At the PBEsol level, ordered Pb4Se1.5S1.5 (C2/m) shows a mean interatomic distance between sulfur and its 6 nearest neighbouring atoms of 2.932 Å and a mean interatomic distance between selenium and its 6 nearest neighbouring atoms of 3.021 Å.
According to HSE06, Sr2Ca2S3O (Imm2) has a mean interatomic distance between sulfur and its 6 nearest neighbouring atoms of 2.904 Å.
At the r2SCAN level, Pb2Sn8SeSTe8 (Cmmm) shows a mean interatomic distance between sulfur and its 6 nearest neighbouring atoms of 3.080 Å.
At the HSE06 level, Li3Lu3SeS5 (Cm) shows a mean interatomic distance between sulfur and its 6 nearest neighbouring atoms of 2.701 Å and a mean interatomic distance between selenium and its 6 nearest neighbouring atoms of 2.768 Å.
According to HSE06, Pb5SnSe4S2 (P2/m) has a mean interatomic distance between sulfur and its 6 nearest neighbouring atoms of 3.010 Å and a mean interatomic distance between selenium and its 6 nearest neighbouring atoms of 3.055 Å.
At the HSE06 level, Ba5Se2S2Te (Immm) shows a mean interatomic distance between sulfur and its 6 nearest neighbouring atoms of 3.287 Å.
According to r2SCAN, Y8C2SeS3 (C2/m) has a mean interatomic distance between sulfur and its 6 nearest neighbouring atoms of 2.725 Å and a mean interatomic distance between selenium and its 6 nearest neighbouring atoms of 2.790 Å.